Relaxed structures from a DFT study of these cases:
- C on O's site with added F near the interface of amorphous SiO2 on amorphous InGaZnO4
- C on O's site near the interface of amorphous SiO2 on amorphous InGaZnO4

They can include metastable forms and reference structures, such as a clean host or a free molecule. Learned potentials proposed many of the starting structures, and made any amorphous part.

A periodic cell (CGa20In20O149Si35Zn20, charge +5, net moment 1 μB), relaxed in r2SCAN:
245
Lattice="11 0 0 0 11 0 0 0 26.3236" pbc="T T T"
Si 9.393 10.085 0.085
Zn 0.695 5.779 0.318
O 7.738 10.091 0.265
O 9.966 0.578 0.426
Zn 8.775 2.101 0.364
O 4.675 10.334 0.436
O 6.755 1.892 0.459
O 1.846 7.41 0.544
O 2.072 2.399 0.656
O 4.682 3.748 0.657
O 1.932 10.321 0.726
Ga 6.314 0.159 0.847
O 9.81 5.988 0.924
O 10.198 9.103 1.104
In 5.699 5.8 1.153
O 6.979 7.473 1.175
In 0.799 0.921 1.493
Ga 1.147 8.738 1.735
O 9.103 3.339 1.822
Zn 2.978 3.753 1.843
In 8.982 7.554 1.874
O 1.17 4.807 2.03
Ga 10.664 3.841 2.601
Zn 4.587 9.682 2.634
O 6.243 10.841 2.643
O 4.284 5.709 2.654
O 2.76 8.789 2.856
Zn 7.786 2.752 3.016
O 0.146 7.608 2.981
O 0.455 2.23 3.075
O 0.549 10.437 3.146
O 5.948 2.938 3.226
O 3.649 0.251 3.485
O 6.886 5.516 3.518
Zn 0.946 5.964 3.646
O 8.426 8.598 3.629
O 3.38 3.474 3.737
Zn 3.667 7.236 3.659
Ga 5.157 4.517 3.829
Zn 7.762 10.432 3.891
O 8.523 1.259 4.042
Ga 2.216 10.296 4.015
In 5.312 1.24 4.146
Zn 6.838 7.414 4.158
O 10.316 4.716 4.265
O 5.179 8.426 4.253
In 10.58 1.039 4.564
In 10.386 8.752 4.552
O 2.39 6.369 4.925
Ga 2.65 2.512 5.072
In 8.304 5.032 5.123
O 1.68 0.953 5.282
O 6.537 0.032 5.442
O 1.677 9.291 5.496
O 9.756 10.37 5.633
O 7.165 3.373 5.711
O 4.906 5.082 5.684
O 4.343 2.158 5.916
O 7.65 6.861 5.902
Zn 5.431 9.447 5.899
O 10.922 7.323 6.034
Zn 10.867 3.963 6.137
In 7.956 1.505 6.298
O 10.061 2.167 6.286
O 1.848 3.753 6.317
Ga 1.74 7.617 6.255
Ga 3.138 5.186 6.359
Ga 5.607 3.61 6.782
O 3.998 10.389 6.928
O 9.427 4.965 7.038
Zn 6.192 6.481 7.064
In 1.812 10.79 7.059
Ga 9.831 6.724 7.403
Ga 4.549 1.065 7.527
O 2.691 6.603 7.469
O 5.771 8.37 7.646
Zn 9.661 10.08 7.553
O 6.142 1.973 7.713
O 3.907 4.122 7.924
O 9.068 8.264 8.021
O 6.422 4.837 8.116
O 7.795 10.646 8.235
O 0.149 0.09 8.256
O 2.8 1.401 8.28
Zn 10.414 1.881 8.272
O 1.965 8.986 8.302
Ga 2.371 3.205 8.447
Ga 7.377 8.842 8.471
O 8.527 2.253 8.558
O 0.084 6.349 8.813
O 0.567 3.371 8.912
Ga 7.812 3.914 8.949
In 4.126 9.42 8.871
O 5.12 0.311 9.349
Ga 7.013 1.061 9.303
In 1.883 7.168 9.369
Zn 5.003 4.179 9.694
Ga 10.708 4.808 9.73
O 4.082 7.454 9.805
O 8.845 5.134 9.935
Zn 0.928 9.966 9.884
O 6.633 3.095 10.236
O 7.336 8.248 10.236
O 3.271 3.229 10.306
O 2.807 10.215 10.485
In 3.478 1.151 10.584
Ga 8.232 6.685 10.835
C 4.682 7.02 10.847
O 10.427 10.644 10.832
O 5.186 5.852 10.87
O 7.538 0.497 11.048
O 1.567 8.133 11.22
O 0.584 5.005 11.366
In 8.62 9.69 11.363
O 9.673 2.612 11.587
O 9.584 7.684 11.59
Zn 2.02 3.663 11.709
O 4.778 7.726 11.934
Ga 10.697 1.082 11.957
In 7.625 2.385 12.008
O 1.471 1.723 12.073
O 4.086 0.314 12.426
O 7.505 6.159 12.452
In 0.446 6.958 12.525
In 2.849 9.391 12.54
Zn 10.488 3.949 12.737
Ga 5.789 6.314 12.949
O 5.743 2.486 12.954
O 4.477 5.133 13.408
O 7.708 9.234 13.387
O 9.95 10.962 13.383
Si 5.004 1.117 13.472
O 2.279 6.731 13.529
O 2.22 3.997 13.643
Zn 8.774 7.568 13.553
O 10.16 5.603 13.694
O 1.459 10.414 13.823
O 10.65 8.382 13.909
O 6.133 0.112 14.023
Si 2.955 5.399 14.049
O 8.228 2.078 14.143
Zn 8.107 0.119 14.18
O 10.826 2.608 14.164
Ga 6.021 9.245 14.227
Si 10.952 9.924 14.233
In 1.842 1.817 14.251
O 4.111 9.173 14.437
O 4.04 1.79 14.618
O 6.156 7.351 14.552
In 5.144 3.578 14.807
Si 9.484 2.549 15.086
O 6.583 4.875 15.244
Si 9.771 5.475 15.273
O 8.551 6.604 15.434
O 9.166 4.036 15.623
O 3.377 5.383 15.633
Si 6.922 6.362 15.664
O 10.512 10.157 15.785
Si 4.025 9.398 16.09
O 0.059 5.74 16.173
O 1.758 1.756 16.252
O 5.58 9.993 16.275
O 9.676 1.574 16.351
O 7.963 10.697 16.398
O 2.876 10.372 16.567
Si 9.563 0.017 16.762
O 4.403 3.536 16.969
O 4.119 8.06 16.965
O 6.508 6.877 17.11
O 6.099 1.517 17.184
Si 3.457 4.903 17.181
Si 6.544 10.945 17.212
Si 2.373 0.75 17.318
O 1.968 4.668 17.713
Si 0.525 5.439 17.697
Si 5.146 7.234 17.933
Si 4.902 2.312 17.994
O 3.674 1.308 18.134
O 4.313 5.856 18.155
O 0.663 6.913 18.326
O 9.817 10.685 18.296
O 1.298 0.403 18.451
O 10.458 4.52 18.47
O 6.549 10.439 18.728
Si 10.886 0.535 19.208
O 10.214 1.994 19.234
O 5.709 8.004 19.236
O 5.386 2.995 19.36
O 2.68 8.082 19.581
Si 10.352 3.509 19.738
Si 1.251 7.335 19.76
Si 5.906 9.501 19.901
O 4.396 9.928 20.28
O 3.192 3.916 20.433
O 0.251 8.34 20.528
O 0.696 3.539 20.614
O 9.079 3.95 20.642
O 1.506 6.006 20.62
Si 4.776 3.769 20.668
O 0.1 10.952 20.679
O 5.356 5.28 20.827
Si 3.398 8.793 20.859
Si 1.853 4.517 21.102
O 6.737 9.631 21.265
Si 0.664 9.636 21.424
O 4.153 7.615 21.706
O 2.26 9.568 21.699
O 5.047 2.913 22.002
Si 5.099 6.337 22.039
Si 8.864 3.853 22.24
O 6.551 6.887 22.442
O 7.597 2.935 22.594
O 1.991 4.609 22.709
O 8.965 7.957 22.818
Si 6.846 10.29 22.773
O 6.138 0.74 22.883
O 10.251 3.318 22.878
O 8.635 5.314 22.945
O 10.981 9.621 22.868
Si 6.16 2.339 23.023
O 8.449 10.54 22.958
Si 7.956 6.767 23.187
O 4.453 5.467 23.27
Si 9.492 9.388 23.377
Si 3.032 4.963 23.882
O 6.255 9.345 23.935
Si 10.669 3.357 24.436
O 5.791 2.801 24.551
O 0.813 2.236 24.71
O 3.076 3.595 24.78
O 2.553 6.242 24.788
O 7.742 6.795 24.812
O 9.624 9.404 24.986
O 0.012 4.83 25.059
O 3.078 9.012 25.136
O 3.057 0.822 25.159
O 9.214 3.102 25.168
Si 2.307 2.283 25.358
In 6.454 8.318 25.643
In 8.821 5.159 25.659
Si 3.051 7.479 25.726
Si 3.195 10.411 25.971
Si 5.94 3.208 26.11
O 4.604 7.201 26.192
O 6.94 4.5 26.321

A periodic cell (CGa20In20O149Si35Zn20, charge +5, net moment 1 μB), relaxed in r2SCAN:
245
Lattice="11 0 0 0 11 0 0 0 26.3236" pbc="T T T"
Si 9.398 10.082 0.122
O 7.74 10.047 0.275
O 6.741 1.859 0.389
Zn 0.639 5.698 0.408
O 4.699 10.241 0.365
O 9.947 0.567 0.536
Zn 8.765 2.136 0.512
O 1.79 7.345 0.521
O 4.667 3.709 0.632
O 2.041 2.36 0.677
Ga 6.308 0.141 0.786
O 1.946 10.262 0.756
O 9.735 5.94 0.908
In 5.601 5.757 1.053
O 10.171 9.063 1.138
O 6.838 7.469 1.217
In 0.816 0.846 1.546
In 8.878 7.52 1.787
Ga 1.168 8.646 1.753
Zn 2.977 3.668 1.891
O 9.128 3.245 2.041
O 1.185 4.751 2.112
Zn 4.642 9.561 2.59
O 6.238 10.799 2.579
Ga 10.745 3.72 2.714
O 4.342 5.631 2.684
O 2.83 8.665 2.81
O 0.188 7.512 2.971
O 0.556 2.117 3.167
O 6.037 2.866 3.186
O 0.615 10.32 3.21
Zn 7.898 2.623 3.345
O 3.679 0.161 3.381
O 6.979 5.434 3.648
O 8.415 8.537 3.589
O 3.481 3.309 3.749
Zn 3.691 7.142 3.721
Ga 5.246 4.441 3.812
Zn 0.964 5.915 3.794
Zn 7.719 10.346 3.785
Ga 2.316 10.172 3.998
O 8.697 1.004 4.118
In 5.28 1.2 4.069
Zn 6.895 7.311 4.201
O 5.239 8.325 4.254
O 10.442 4.589 4.375
In 10.352 8.66 4.479
In 10.766 0.903 4.696
O 2.473 6.289 5.032
Ga 2.751 2.494 5.188
In 8.446 4.944 5.163
O 1.84 0.904 5.416
O 6.514 10.951 5.366
O 2.13 9.251 5.537
O 7.402 3.137 5.556
O 4.991 4.935 5.685
O 10.033 10.204 5.772
O 4.489 2.092 5.949
O 7.913 6.84 5.911
O 0.002 7.186 5.872
Zn 5.408 9.376 5.859
Zn 10.97 3.823 6.247
In 8.092 1.201 6.3
Ga 1.779 7.638 6.321
O 10.136 2.034 6.382
O 1.973 3.741 6.43
Ga 3.295 5.248 6.517
Ga 5.859 3.489 6.629
O 9.536 4.871 7.079
Zn 6.469 6.449 7.101
O 4.215 10.248 7.154
In 2.088 10.677 7.197
Ga 9.966 6.644 7.322
Ga 4.742 0.994 7.55
O 2.955 6.805 7.538
O 6.074 8.326 7.581
Zn 10.374 9.741 7.617
O 6.313 1.942 7.711
O 6.638 4.716 7.865
O 1.206 8.783 7.889
O 3.927 4.215 8.074
O 9.3 8.182 8.074
O 7.994 10.77 8.072
O 3.015 1.434 8.263
Ga 7.691 8.967 8.298
O 0.437 0.183 8.41
Zn 10.461 1.812 8.384
Ga 2.419 3.2 8.463
O 0.274 6.24 8.691
O 8.65 2.314 8.771
O 0.627 3.345 8.982
Ga 7.897 3.97 8.987
In 4.767 9.264 9.095
Ga 7.224 1.07 9.287
In 1.806 7.439 9.328
O 5.358 0.298 9.404
Zn 4.997 3.98 9.702
Ga 10.748 4.829 9.714
O 2.914 10.021 9.82
O 8.881 5.304 9.856
O 5.597 6.216 9.882
C 4.544 6.815 9.972
O 7.362 8.507 10.087
Zn 0.936 10.11 10.103
O 6.672 3.312 10.293
In 3.515 0.963 10.429
O 3.299 3.076 10.361
O 3.431 6.491 10.394
Ga 8.108 6.827 10.712
O 10.338 10.799 10.818
O 7.57 0.592 11.063
O 1.421 8.388 11.23
O 0.582 5.067 11.356
In 8.603 9.785 11.438
O 9.477 7.739 11.542
O 9.593 2.74 11.635
Zn 2.023 3.623 11.685
Ga 10.561 1.187 12.021
In 7.56 2.458 12.05
O 1.358 1.735 12.091
O 7.241 6.312 12.244
O 3.899 0.247 12.337
O 4.816 8.32 12.33
In 0.298 7.018 12.434
O 5.609 2.466 12.839
Zn 10.553 3.998 12.768
Ga 5.573 6.661 12.832
In 2.803 9.035 12.873
O 4.355 5.318 13.145
O 7.615 9.281 13.316
Si 4.839 1.099 13.355
O 9.821 10.963 13.369
O 2.188 6.928 13.481
Zn 8.61 7.597 13.516
O 2.109 4.166 13.571
O 10.089 5.65 13.648
Ga 5.736 9.209 13.766
O 1.35 10.367 13.825
O 5.946 0.076 13.919
Si 2.888 5.544 13.922
O 10.516 8.387 13.875
O 10.742 2.57 14.134
In 1.734 1.689 14.23
O 8.121 2.037 14.156
Si 10.822 9.925 14.219
Zn 7.904 0.075 14.279
O 3.895 1.847 14.473
O 6.064 7.414 14.527
In 4.991 3.664 14.611
O 3.982 9.304 14.643
Si 9.394 2.547 15.061
O 6.462 4.891 15.127
Si 9.673 5.512 15.222
O 8.432 6.611 15.336
O 9.09 4.056 15.538
O 3.401 5.49 15.488
Si 6.796 6.376 15.582
O 10.391 10.166 15.768
O 1.706 1.802 16.221
O 10.927 5.804 16.16
O 9.628 1.615 16.349
Si 3.98 9.566 16.263
O 7.885 10.766 16.445
O 5.387 10.338 16.467
Si 9.497 0.06 16.768
O 4.373 3.623 16.846
O 2.712 10.404 16.751
Si 3.433 4.991 17.059
O 6.456 6.838 17.068
O 4.142 8.189 17.064
Si 6.501 0.091 17.324
O 6.179 1.69 17.294
Si 2.315 0.873 17.365
O 1.931 4.731 17.542
Si 0.477 5.473 17.651
Si 4.891 2.462 17.942
Si 5.148 7.271 17.938
O 3.671 1.444 18.078
O 4.25 5.914 18.092
O 0.654 6.926 18.315
O 9.832 10.745 18.288
O 1.248 0.723 18.55
O 10.453 4.531 18.46
O 6.588 10.518 18.821
Si 10.805 0.655 19.245
O 5.769 8.012 19.239
O 10.004 2.054 19.328
O 5.33 3.185 19.3
O 2.669 8.022 19.632
Si 10.29 3.573 19.764
Si 1.205 7.339 19.767
Si 5.915 9.512 19.916
O 4.384 9.91 20.257
O 3.141 4.015 20.419
O 0.218 8.397 20.479
O 0.661 3.509 20.6
Si 4.726 3.87 20.642
O 0.033 0.005 20.688
O 9.091 4.136 20.711
O 1.349 6.012 20.662
O 5.309 5.373 20.838
Si 3.373 8.808 20.871
Si 1.78 4.529 21.103
O 6.707 9.608 21.31
Si 0.624 9.682 21.391
O 2.224 9.625 21.657
O 4.122 7.671 21.783
O 5.021 2.959 21.941
Si 5.051 6.375 22.088
Si 8.843 3.914 22.29
O 6.508 6.889 22.532
O 7.56 2.997 22.57
O 1.933 4.566 22.709
O 6.119 0.778 22.825
O 10.955 9.63 22.84
Si 6.815 10.317 22.789
O 10.204 3.322 22.932
O 8.934 7.98 22.882
Si 6.122 2.377 22.971
O 8.417 10.559 23
O 8.603 5.333 23.11
O 4.395 5.452 23.275
Si 7.913 6.813 23.275
Si 9.483 9.423 23.402
Si 2.974 4.928 23.874
O 6.2 9.416 23.976
O 5.743 2.816 24.505
Si 10.641 3.297 24.488
O 0.786 2.171 24.724
O 2.474 6.216 24.745
O 3.025 3.566 24.787
O 7.702 6.866 24.899
O 9.691 9.477 25.003
O 0.005 4.763 25.116
O 3.01 8.976 25.116
O 3.043 0.79 25.187
O 9.199 3.038 25.244
Si 2.277 2.246 25.376
In 8.796 5.137 25.594
Si 2.969 7.438 25.687
In 6.344 8.353 25.669
Si 3.178 10.361 25.965
Si 5.927 3.178 26.07
O 4.526 7.16 26.142
O 6.92 4.478 26.286

A periodic cell (CGa20In20O149Si35Zn20, charge +6), relaxed in r2SCAN:
245
Lattice="11 0 0 0 11 0 0 0 26.3236" pbc="T T T"
O 7.015 4.509 0.007
Si 9.475 10.061 0.093
Zn 8.868 2.087 0.346
O 7.82 10.07 0.287
O 10.048 0.555 0.436
O 6.829 1.895 0.428
Zn 0.767 5.756 0.388
O 4.756 10.289 0.392
O 1.9 7.399 0.544
O 2.131 2.411 0.641
O 4.756 3.763 0.656
Ga 6.377 0.161 0.766
O 2.037 10.29 0.751
O 9.869 5.939 0.958
In 5.687 5.798 1.091
O 10.259 9.079 1.133
O 6.988 7.461 1.247
In 0.889 0.901 1.46
O 9.284 3.271 1.834
Ga 1.248 8.698 1.753
Zn 3.039 3.73 1.859
In 9.034 7.523 1.856
O 1.311 4.865 2.154
Ga 10.831 3.826 2.608
Zn 4.69 9.591 2.568
O 6.302 10.812 2.563
O 4.425 5.689 2.744
O 2.889 8.706 2.874
Zn 7.972 2.637 2.995
O 0.265 7.592 2.995
O 0.658 2.22 3.061
O 0.669 10.419 3.136
O 6.15 2.896 3.205
O 3.784 0.166 3.469
O 3.59 3.336 3.703
O 7.051 5.396 3.706
O 8.543 8.542 3.654
Zn 7.826 10.338 3.682
Ga 5.318 4.448 3.821
Zn 3.749 7.181 3.773
O 8.721 1.075 3.911
Zn 0.918 6.01 3.903
Ga 2.346 10.244 4.01
In 5.414 1.222 4.064
Zn 7.036 7.296 4.222
O 5.357 8.3 4.21
O 10.445 4.616 4.3
In 10.774 1.017 4.513
In 10.523 8.787 4.54
Ga 2.808 2.456 5.064
In 8.459 4.787 5.2
O 1.825 0.92 5.286
O 2.581 6.423 5.319
O 6.612 10.974 5.342
O 1.709 9.278 5.426
O 7.391 3.014 5.745
O 5.045 4.887 5.728
Zn 5.49 9.43 5.742
O 9.889 10.394 5.712
O 0.019 7.148 5.835
O 4.53 2.091 5.92
O 7.988 6.719 5.963
In 8.26 1.095 6.154
O 10.178 2.122 6.236
Zn 0.047 3.895 6.165
O 2.004 3.699 6.266
Ga 3.309 5.096 6.423
Ga 1.724 7.748 6.489
Ga 5.893 3.445 6.714
O 3.99 10.301 6.781
O 9.61 4.856 7.064
Zn 6.443 6.426 7.062
In 1.799 10.801 7.099
Ga 9.817 6.695 7.202
Ga 4.569 0.95 7.475
O 6.001 8.325 7.463
Zn 10.097 9.887 7.608
O 0.894 8.952 7.797
O 3.048 7.491 7.946
O 6.537 4.757 7.98
O 9.153 8.235 7.965
O 7.874 10.767 8.014
O 2.858 1.419 8.164
O 5.814 2.159 8.153
O 3.665 4.446 8.156
Zn 10.309 2.038 8.283
Ga 7.53 8.955 8.348
O 0.185 0.359 8.356
Ga 2.35 3.181 8.513
In 4.297 9.112 8.542
O 8.448 2.333 8.616
O 0.275 6.397 8.618
O 0.567 3.436 8.899
Ga 7.838 4.013 9.093
Ga 7.114 1.039 9.209
O 5.163 10.972 9.175
In 1.512 7.831 9.446
Zn 4.996 3.63 9.544
Ga 10.783 4.968 9.632
O 5.116 6.65 9.693
O 2.603 10.022 9.673
O 8.919 5.339 9.818
C 4.076 6.303 10.07
O 7.402 8.425 10.112
Zn 0.768 10.52 10.054
O 3.259 2.914 10.306
In 3.537 0.787 10.377
O 6.66 3.42 10.41
O 3.048 6.005 10.527
Ga 8.084 6.761 10.805
O 10.188 10.8 10.941
O 7.361 0.556 10.979
O 0.522 5.004 11.338
O 1.38 8.356 11.419
In 8.459 9.756 11.447
O 9.48 2.642 11.624
Zn 1.956 3.518 11.668
O 9.365 7.658 11.775
O 6.917 5.962 11.902
O 1.285 1.663 12.085
In 7.465 2.406 12.062
Ga 10.474 1.161 12.208
O 3.853 0.19 12.317
O 4.721 8.238 12.374
In 0.273 6.928 12.521
Zn 10.407 3.957 12.671
O 5.539 2.405 12.844
Ga 5.511 6.575 12.793
In 2.739 8.954 13.012
O 4.313 5.225 13.185
O 7.574 9.265 13.346
Si 4.782 1.034 13.355
O 9.789 10.899 13.519
O 2.081 4.053 13.576
O 2.149 6.821 13.559
O 10.105 5.552 13.677
Zn 8.741 7.79 13.773
Ga 5.683 9.13 13.767
O 5.892 0.006 13.904
O 1.359 10.385 13.915
Si 2.856 5.433 13.963
O 10.618 8.355 14.008
O 10.663 2.484 14.061
O 8.055 2 14.183
In 1.721 1.729 14.254
Si 10.857 9.913 14.342
Zn 7.832 0.045 14.366
O 6.127 7.32 14.447
O 3.869 1.774 14.501
In 4.991 3.595 14.643
O 3.983 9.227 14.709
Si 9.355 2.488 15.063
O 6.477 4.814 15.157
Si 9.698 5.44 15.249
O 8.456 6.552 15.344
O 3.387 5.392 15.518
O 9.104 3.994 15.572
Si 6.805 6.312 15.564
O 10.434 10.103 15.896
O 1.7 1.813 16.25
O 10.958 5.761 16.167
O 9.633 1.562 16.343
Si 3.985 9.543 16.322
O 5.4 10.306 16.499
O 7.894 10.726 16.468
Si 9.503 0.027 16.829
O 2.717 10.401 16.762
O 4.392 3.574 16.881
O 6.457 6.847 17.023
Si 3.457 4.944 17.101
O 4.14 8.174 17.136
O 6.189 1.649 17.336
Si 6.515 0.053 17.362
Si 2.311 0.866 17.382
O 1.958 4.716 17.605
Si 0.506 5.468 17.67
Si 4.902 2.421 17.986
Si 5.179 7.245 17.957
O 3.666 1.42 18.113
O 4.302 5.875 18.103
O 0.675 6.93 18.314
O 9.791 10.757 18.365
O 10.466 4.537 18.464
O 1.234 0.683 18.551
O 6.643 10.478 18.849
Si 10.81 0.657 19.286
O 5.345 3.151 19.337
O 5.828 7.973 19.255
O 10.037 2.067 19.353
O 2.7 8.016 19.632
Si 10.331 3.587 19.773
Si 1.227 7.353 19.765
Si 5.962 9.475 19.939
O 4.43 9.89 20.242
O 3.196 4.054 20.48
O 0.253 8.429 20.467
O 0.717 3.532 20.59
O 0.068 0.03 20.734
Si 4.78 3.873 20.676
O 9.128 4.154 20.709
O 1.364 6.035 20.676
O 5.396 5.368 20.847
Si 3.411 8.801 20.864
Si 1.814 4.56 21.125
O 6.732 9.59 21.346
Si 0.673 9.694 21.401
O 2.274 9.627 21.656
O 4.175 7.668 21.77
O 5.089 2.971 21.98
Si 5.116 6.385 22.08
Si 8.904 3.916 22.286
O 7.646 2.967 22.576
O 6.557 6.904 22.564
O 1.957 4.618 22.738
O 8.991 7.963 22.844
Si 6.867 10.314 22.814
O 6.177 0.779 22.863
O 10.304 3.368 22.891
O 0.017 9.617 22.858
Si 6.2 2.379 22.991
O 8.474 10.544 23.007
O 8.65 5.323 23.11
O 4.45 5.47 23.267
Si 7.979 6.801 23.269
Si 9.535 9.395 23.386
Si 3.039 4.956 23.874
O 6.263 9.434 24.025
Si 10.734 3.349 24.444
O 5.846 2.835 24.534
O 0.865 2.21 24.701
O 3.127 3.582 24.764
O 2.574 6.223 24.801
O 7.809 6.864 24.903
O 9.716 9.394 24.996
O 0.092 4.795 25.127
O 3.111 8.997 25.11
O 3.112 0.81 25.167
O 9.268 3.09 25.158
Si 2.361 2.275 25.34
In 8.896 5.16 25.639
Si 3.079 7.47 25.705
In 6.488 8.344 25.688
Si 3.26 10.386 25.948
Si 6.016 3.222 26.09
O 4.634 7.205 26.184

A periodic cell (CGa20In20O149Si35Zn20, charge +4), relaxed in r2SCAN:
245
Lattice="11 0 0 0 11 0 0 0 26.3236" pbc="T T T"
Si 9.388 10.063 0.125
O 7.728 10.045 0.253
O 4.724 10.23 0.308
O 6.746 1.845 0.374
Zn 0.627 5.69 0.437
O 9.95 0.549 0.521
Zn 8.772 2.118 0.5
O 1.784 7.34 0.526
O 4.66 3.688 0.614
O 2.037 2.34 0.676
Ga 6.301 0.133 0.798
O 1.969 10.248 0.756
O 9.722 5.939 0.909
In 5.59 5.748 1.044
O 6.826 7.46 1.212
O 10.143 9.05 1.15
In 0.818 0.814 1.548
In 8.862 7.506 1.809
Ga 1.197 8.637 1.792
Zn 2.987 3.639 1.907
O 9.145 3.222 2.026
O 1.186 4.719 2.115
O 6.252 10.774 2.582
Ga 10.753 3.683 2.73
O 4.362 5.58 2.686
Zn 4.697 9.509 2.685
O 2.867 8.632 2.824
O 0.186 7.484 2.962
O 6.064 2.839 3.134
O 0.551 2.071 3.171
O 0.65 10.267 3.182
Zn 7.918 2.586 3.33
O 3.717 0.111 3.413
O 8.414 8.514 3.614
O 3.514 3.209 3.733
O 7.019 5.412 3.684
Zn 3.715 7.096 3.734
Ga 5.304 4.407 3.809
Zn 0.947 5.888 3.807
Zn 7.72 10.324 3.819
Ga 2.332 10.153 4.024
O 8.703 0.984 4.124
In 5.292 1.209 4.084
Zn 6.94 7.27 4.289
O 5.272 8.274 4.291
O 10.444 4.548 4.384
In 10.365 8.625 4.483
In 10.763 0.878 4.723
O 2.467 6.257 4.999
Ga 2.769 2.438 5.191
In 8.443 4.853 5.226
O 1.841 0.852 5.406
O 6.513 10.933 5.371
O 2.132 9.214 5.549
O 7.325 3.097 5.567
O 4.977 4.881 5.636
O 10.059 10.168 5.767
O 0.015 7.167 5.876
Zn 5.424 9.347 5.904
O 4.484 2.02 5.965
O 8.033 6.783 5.957
In 8.066 1.214 6.32
Zn 0.008 3.803 6.271
Ga 1.785 7.602 6.34
O 10.117 2.03 6.379
O 1.995 3.698 6.412
Ga 3.302 5.207 6.467
Ga 5.772 3.487 6.709
O 9.58 4.829 7.104
Zn 6.574 6.492 7.21
O 4.219 10.184 7.219
In 2.117 10.647 7.218
Ga 9.919 6.638 7.29
O 2.923 6.706 7.507
O 6.162 8.346 7.52
Ga 4.763 0.929 7.585
Zn 10.421 9.707 7.621
O 6.307 1.925 7.741
O 6.695 4.722 7.829
O 1.275 8.762 7.941
O 4.031 4.131 7.991
O 9.312 8.193 8.075
O 8.028 10.809 8.075
O 3.038 1.413 8.273
Ga 7.713 9.013 8.287
O 0.439 0.181 8.374
Zn 10.462 1.812 8.384
Ga 2.477 3.187 8.46
O 0.246 6.26 8.682
O 8.656 2.327 8.81
O 0.661 3.353 8.957
Ga 7.871 3.968 9.025
In 4.765 9.18 9.23
Ga 7.224 1.071 9.303
O 5.383 0.244 9.427
In 1.847 7.352 9.351
Ga 10.736 4.833 9.676
Zn 4.968 4.233 9.78
O 8.864 5.318 9.857
O 5.643 6.264 9.856
C 4.614 6.999 9.871
O 2.91 10.092 9.962
O 7.381 8.556 10.078
Zn 0.964 10.11 10.09
O 3.312 3.128 10.342
O 6.628 3.347 10.311
O 3.524 6.458 10.272
In 3.567 1.007 10.438
Ga 8.065 6.846 10.686
O 10.354 10.804 10.795
O 7.582 0.618 11.085
O 1.412 8.365 11.225
O 0.566 5.078 11.333
In 8.615 9.798 11.424
O 9.449 7.74 11.543
O 9.591 2.759 11.638
Zn 2.013 3.659 11.65
Ga 10.559 1.201 11.982
In 7.551 2.5 12.038
O 1.337 1.787 12.098
O 7.226 6.349 12.246
O 4.812 8.384 12.32
O 3.897 0.307 12.368
In 0.282 7.034 12.424
Zn 10.562 4.012 12.76
Ga 5.541 6.711 12.775
In 2.795 9.09 12.803
O 5.612 2.498 12.867
O 4.349 5.358 13.14
O 7.601 9.317 13.309
O 9.819 10.996 13.347
Si 4.836 1.139 13.391
O 2.174 6.957 13.483
Zn 8.584 7.617 13.484
O 2.109 4.191 13.552
O 10.083 5.662 13.646
Ga 5.721 9.245 13.767
O 1.343 10.398 13.806
Si 2.875 5.575 13.906
O 10.501 8.418 13.862
O 5.936 0.11 13.961
Zn 7.904 0.109 14.236
In 1.725 1.732 14.218
O 8.12 2.069 14.152
O 10.74 2.624 14.167
Si 10.816 9.954 14.197
O 3.888 1.893 14.503
O 6.04 7.439 14.503
In 4.979 3.716 14.593
O 3.955 9.336 14.627
Si 9.381 2.583 15.067
O 6.448 4.918 15.159
Si 9.651 5.538 15.214
O 8.416 6.644 15.32
O 3.387 5.5 15.479
O 9.062 4.089 15.552
Si 6.777 6.417 15.562
O 10.38 10.207 15.747
O 1.685 1.817 16.216
O 10.901 5.828 16.164
Si 3.951 9.579 16.243
O 9.598 1.646 16.359
O 7.869 10.778 16.443
O 5.365 10.33 16.482
O 2.69 10.42 16.749
Si 9.479 0.084 16.752
O 4.357 3.641 16.849
Si 3.422 5.008 17.047
O 6.44 6.896 17.047
O 4.096 8.197 17.046
Si 6.485 0.1 17.313
O 6.159 1.699 17.279
Si 2.298 0.89 17.356
O 1.919 4.75 17.536
Si 0.461 5.485 17.644
Si 4.877 2.474 17.929
Si 5.123 7.298 17.914
O 3.655 1.459 18.073
O 4.242 5.931 18.079
O 0.639 6.932 18.322
O 9.825 10.757 18.271
O 10.445 4.536 18.458
O 1.239 0.744 18.551
O 6.572 10.543 18.82
Si 10.793 0.659 19.236
O 5.737 8.037 19.222
O 9.99 2.057 19.337
O 5.327 3.184 19.293
O 2.66 8.04 19.629
Si 10.281 3.578 19.761
Si 1.204 7.34 19.767
Si 5.902 9.53 19.907
O 4.375 9.927 20.274
O 3.135 3.991 20.421
O 0.211 8.385 20.489
O 0.652 3.515 20.596
Si 4.722 3.863 20.635
O 9.086 4.144 20.712
O 1.372 6.012 20.657
O 0.018 10.995 20.675
O 5.287 5.373 20.829
Si 3.365 8.816 20.873
Si 1.779 4.524 21.101
O 6.708 9.611 21.294
Si 0.612 9.68 21.39
O 2.212 9.629 21.659
O 4.111 7.673 21.78
O 5.031 2.956 21.933
Si 5.037 6.374 22.083
Si 8.841 3.914 22.292
O 6.5 6.878 22.515
O 7.568 2.98 22.561
O 1.925 4.562 22.706
O 6.115 0.769 22.822
O 10.942 9.629 22.838
Si 6.809 10.305 22.782
O 10.206 3.332 22.931
O 8.925 7.97 22.882
Si 6.126 2.368 22.967
O 8.41 10.549 23.002
O 8.587 5.329 23.112
O 4.383 5.449 23.27
Si 7.895 6.809 23.279
Si 9.473 9.411 23.407
Si 2.963 4.923 23.876
O 6.196 9.385 23.949
O 5.748 2.812 24.496
Si 10.637 3.301 24.491
O 0.779 2.171 24.721
O 2.462 6.211 24.742
O 3.017 3.557 24.781
O 7.676 6.862 24.898
O 9.688 9.456 25.005
O 0.001 4.763 25.124
O 3.003 8.964 25.107
O 3.034 0.78 25.175
O 9.191 3.037 25.235
Si 2.271 2.236 25.378
In 8.787 5.138 25.6
Si 2.957 7.431 25.689
In 6.323 8.367 25.678
Si 3.189 10.35 25.956
Si 5.929 3.164 26.066
O 4.515 7.147 26.136
O 6.916 4.468 26.285
